With DFT (r2SCAN), we obtain for a Cl-for-Te substitution (Cl_{Te}) (next to 2 Ba, 1 Ca and 3 Sr) in BaSr₂CaTe₄ [P2/m] (1 in 16) a calculated widest gap near the Fermi level of 2.098 eV and a calculated gap between filled and empty levels of 0.000 eV.
Calculations on the MgAg₅Ga₆ (010) surface [C2/m] (13.2 Å film) with HISS yield a calculated band gap of 0.00 eV.